Simulation summary

CCSD(T)//ωB97X-D3(BJ) run on the gas-phase dissociative electron attachment e⁻ + Ir(OMe)2 → Ir(OMe) + OCH3⁻ (remark: not checked against measurements; a ground state's spin is unsure) finished: Eth (thermochemical, 0 K) = 2.19 eV
LAK on r2SCAN geometries run on amorphous InGaZnO_x (In/Ga/Zn molar ratio 1/4/1), Ga atom (bonded to 4 O at 1.81 to 1.90 Å), quenched sample no. 1, free of defects (remark: such values missed their lab check; a learned potential made the glass) finished: C_Q (e²qQ/h) of ⁷¹Ga = 15.5 MHz